Computed values

amorphous phase of In-Ga-Zn-O with 1:1:4 cation stoichiometry, Zn atom (bonded to 6 O at 2.03 to 2.44 Å), quenched structure 3, no defects; HSE06 on r2SCAN geometries (remark: such values missed their lab check; a learned potential made the glass); C_Q (e²qQ/h) of ⁶⁷Zn: 14.6 MHz
amorphous GaZnO_x (Ga/Zn = 1/5), Zn atom (bonded to 4 O; 3.60 Å from the defect) at an O vacancy holding one H (charge -1; as H on metal; the missing O was bonded to 2 Ga and 1 Zn; nearest metals Ga at 1.7 Å, Zn at 1.8 Å, Ga at 2.5 Å, Zn at 3.1 Å and Zn at 3.3 Å); r²SCAN (remark: such values missed their lab check; a learned potential made the glass; metals trap two of the electrons, and in HSE06 such forms are almost never as stable as charge +1); C_Q (e²qQ/h) of ⁶⁷Zn: -20.4 MHz; quadrupolar asymmetry: 0.34
InGaZnO₄ in the amorphous state, Zn atom (bonded to 4 O; 2.23 Å from the defect) at an O vacancy holding one H (charge -1; as H on metal; the missing O was bonded to 2 In, 1 Ga and 1 Zn; nearest metals In at 1.6 Å, In at 2.0 Å, Zn at 2.2 Å, Ga at 3.3 Å and Ga at 3.4 Å); HSE06 on r2SCAN geometries (remark: such values missed their lab check; a learned potential made the glass; metals trap two of the electrons, and in HSE06 such forms are almost never as stable as charge +1; the sign means little, as η is near 1); C_Q (e²qQ/h) of ⁶⁷Zn: 30.9 MHz
amorphous In-Ga-Zn oxide (In:Ga:Zn = 1:1:2), Zn atom (neighbours O at 2.03, 2.08, 2.18 and 2.20 Å; H at 1.68 Å; nearest metal Zn at 2.94 Å; 1.68 Å from the defect) at interstitial H (charge -1; as H on metal; nearest metals Zn at 1.7 Å, In at 2.1 Å, Zn at 2.3 Å, Ga at 2.6 Å and In at 3.2 Å); LAK on r2SCAN geometries (remark: such values missed their lab check; a learned potential made the glass; usually not the lowest form at this charge); C_Q (e²qQ/h) of ⁶⁷Zn: 6.0 MHz; quadrupolar asymmetry: 0.47
amorphous InZnO_x (In/Zn = 1/3), Zn atom (bonded to 4 O; 3.70 Å from the defect) at an O vacancy (charge +2; the missing O was bonded to 4 Zn; nearest metals Zn at 2.4 Å, Zn at 2.5 Å, Zn at 2.5 Å, Zn at 2.6 Å and Zn at 2.8 Å); LAK on r2SCAN geometries (remark: such values missed their lab check; a learned potential made the glass); C_Q (e²qQ/h) of ⁶⁷Zn: 16.6 MHz
amorphous phase of In-Ga-Zn-O with 5:1:6 cation stoichiometry, Zn atom (bonded to 5 O; 3.70 Å from the defect) at an O vacancy (charge +2; the missing O was bonded to 1 In, 1 Ga and 2 Zn; nearest metals In at 2.2 Å, Zn at 2.6 Å, Zn at 2.8 Å, Ga at 2.9 Å and Zn at 3.0 Å); r²SCAN (remark: such values missed their lab check; a learned potential made the glass; the structure isn't a minimum in HSE06); C_Q (e²qQ/h) of ⁶⁷Zn: 13.7 MHz; quadrupolar asymmetry: 0.65
amorphous In-Ga-Zn oxide (In:Ga:Zn = 1:3:6), Zn atom (bonded to 4 O; 3.66 Å from the defect) at interstitial H (charge +1; as a hydroxyl; nearest metals Zn at 2.4 Å, Zn at 2.5 Å, Zn at 2.7 Å, Ga at 2.9 Å and In at 2.9 Å); r²SCAN (remark: such values missed their lab check; a learned potential made the glass); C_Q (e²qQ/h) of ⁶⁷Zn: 38.0 MHz; quadrupolar asymmetry: 0.51
amorphous InZnO_x (In/Zn = 1/5), Zn atom (bonded to 4 O; 2.54 Å from the defect) at an O vacancy (charge +2; the missing O was bonded to 2 In and 2 Zn; nearest metals In at 1.8 Å, Zn at 2.2 Å, Zn at 2.5 Å, In at 2.9 Å and Zn at 3.2 Å); HSE06 on r2SCAN geometries (remark: such values missed their lab check; a learned potential made the glass); C_Q (e²qQ/h) of ⁶⁷Zn: 28.2 MHz
amorphous phase of In-Ga-Zn-O with 2:1:1 cation stoichiometry, Zn atom (neighbours O at 1.92 and 1.93 Å; H at 1.64 and 1.65 Å; nearest metal In at 2.85 Å; 1.54 Å from the defect) at an O vacancy holding two H (charge 0; as two H on metals; the missing O was bonded to 1 In, 1 Ga and 1 Zn; nearest metals Zn at 1.5 Å, Ga at 2.0 Å, In at 2.2 Å, Ga at 2.8 Å and Zn at 3.7 Å); LAK on r2SCAN geometries (remark: such values missed their lab check; a learned potential made the glass; the sign means little, as η is near 1); C_Q (e²qQ/h) of ⁶⁷Zn: 20.7 MHz; quadrupolar asymmetry: 0.99
amorphous InZnO_x (In/Zn = 1/1), Zn atom (neighbours O at 1.89, 1.91, 2.16 and 2.36 Å; H at 1.88 Å; nearest metal In at 3.17 Å; 1.86 Å from the defect) at an O vacancy holding one H (charge +1; as H on metal; the missing O was bonded to 1 In and 3 Zn; nearest metals Zn at 1.9 Å, In at 1.9 Å, Zn at 2.1 Å, Zn at 2.6 Å and Zn at 3.3 Å); r²SCAN (remark: such values missed their lab check; a learned potential made the glass); C_Q (e²qQ/h) of ⁶⁷Zn: -31.6 MHz; quadrupolar asymmetry: 0.49
amorphous GaZnO_x (Ga/Zn = 1/2), Zn atom (bonded to 4 O; 3.46 Å from the defect) at an O vacancy holding one H (charge -1; as H on metal; the missing O was bonded to 2 Ga and 1 Zn; nearest metals Ga at 1.6 Å, Ga at 1.7 Å, Zn at 2.1 Å, Zn at 2.6 Å and Zn at 3.5 Å); HSE06 on r2SCAN geometries (remark: such values missed their lab check; a learned potential made the glass; metals trap two of the electrons, and in HSE06 such forms are almost never as stable as charge +1); C_Q (e²qQ/h) of ⁶⁷Zn: -24.9 MHz
amorphous phase of In-Ga-Zn-O with 10:1:1 cation stoichiometry, Zn atom (bonded to 4 O; to 5 O without the defect; 3.96 Å from the defect) at an O vacancy (charge 0; the missing O was bonded to 2 In and 1 Ga; nearest metals In at 1.7 Å, In at 1.8 Å, Ga at 2.2 Å, In at 3.6 Å and Zn at 3.8 Å); LAK on r2SCAN geometries (remark: such values missed their lab check; a learned potential made the glass; it may ionize in a larger cell); C_Q (e²qQ/h) of ⁶⁷Zn: 31.8 MHz
amorphous phase of In-Ga-Zn-O with 1:2:1 cation stoichiometry, Zn atom (bonded to 4 O; 3.92 Å from the defect) at an O vacancy (charge 0; the missing O was bonded to 1 In, 2 Ga and 1 Zn; nearest metals In at 1.4 Å, Ga at 1.8 Å, Zn at 2.5 Å, Ga at 2.5 Å and Ga at 3.5 Å); HSE06 on r2SCAN geometries (remark: such values missed their lab check; a learned potential made the glass); C_Q (e²qQ/h) of ⁶⁷Zn: -10.5 MHz
amorphous In-Ga-Zn oxide (In:Ga:Zn = 5:1:3), Zn atom (bonded to 4 O; 2.71 Å from the defect) at an O vacancy holding two H (charge +2; as one H on metal and a hydroxyl; the missing O was bonded to 3 In and 1 Zn; nearest metals In at 2.1 Å, In at 2.1 Å, In at 2.6 Å, Zn at 2.7 Å and In at 3.6 Å); LAK on r2SCAN geometries (remark: such values missed their lab check; a learned potential made the glass; includes a lasting rearrangement of the glass); C_Q (e²qQ/h) of ⁶⁷Zn: -24.3 MHz
amorphous phase of In-Ga-Zn-O with 1:3:2 cation stoichiometry, Zn atom (bonded to 4 O and 1 H; to 5 O without the defect; 1.85 Å from the defect) at an O vacancy holding one H (charge -1; as H on metal; the missing O was bonded to 1 Ga and 3 Zn; nearest metals Ga at 1.6 Å, Zn at 1.6 Å, Ga at 2.0 Å, Ga at 3.2 Å and Ga at 3.3 Å); r²SCAN (remark: such values missed their lab check; a learned potential made the glass; it may ionize in a larger cell; metals trap two of the electrons, and in HSE06 such forms are almost never as stable as charge +1); C_Q (e²qQ/h) of ⁶⁷Zn: -27.1 MHz; quadrupolar asymmetry: 0.42
amorphous phase of In-Ga-Zn-O with 3:2:1 cation stoichiometry, Zn atom (bonded to 4 O; 3.11 Å from the defect) at interstitial H (charge -1; as H on metal; nearest metals Zn at 1.8 Å, In at 1.9 Å, Ga at 2.9 Å, Zn at 3.1 Å and In at 3.1 Å); HSE06 on r2SCAN geometries (remark: such values missed their lab check; a learned potential made the glass; usually not the lowest form at this charge); C_Q (e²qQ/h) of ⁶⁷Zn: 18.3 MHz
amorphous GaZnO_x (Ga/Zn = 1/1), Zn atom (bonded to 4 O; 3.23 Å from the defect) at an O vacancy holding one H (charge +1; as H on metal; the missing O was bonded to 3 Ga; nearest metals Ga at 1.7 Å, Ga at 2.0 Å, Ga at 2.7 Å, Zn at 3.2 Å and Zn at 3.2 Å); r²SCAN (remark: such values missed their lab check; a learned potential made the glass); C_Q (e²qQ/h) of ⁶⁷Zn: -26.7 MHz; quadrupolar asymmetry: 0.68
amorphous phase of In-Ga-Zn-O with 3:1:2 cation stoichiometry, Zn atom (bonded to 4 O at 1.94 to 2.04 Å), quenched structure 4, no defects; r²SCAN (remark: such values missed their lab check; a learned potential made the glass); C_Q (e²qQ/h) of ⁶⁷Zn: 14.9 MHz; quadrupolar asymmetry: 0.79
amorphous phase of In-Ga-Zn-O with 2:2:1 cation stoichiometry, Zn atom (bonded to 4 O at 1.89 to 1.98 Å), quenched structure 1, no defects; HSE06 on r2SCAN geometries (remark: such values missed their lab check; a learned potential made the glass); C_Q (e²qQ/h) of ⁶⁷Zn: 11.0 MHz
amorphous InZnO_x (In/Zn = 1/2), Zn atom (neighbours O at 1.86, 1.94, 1.98 and 2.23 Å; nearest metal Zn at 2.79 Å; 2.59 Å from the defect) at interstitial H (charge +1; as a hydroxyl; nearest metals Zn at 2.4 Å, Zn at 2.6 Å, Zn at 2.6 Å, In at 2.7 Å and Zn at 2.8 Å); r²SCAN (remark: such values missed their lab check; a learned potential made the glass; the sign means little, as η is near 1); C_Q (e²qQ/h) of ⁶⁷Zn: -33.0 MHz; quadrupolar asymmetry: 0.99